1. CsKSeF₆ (space group P312, trigonal): DFT (r2SCAN) mean atomic volume 22.4 Å³/atom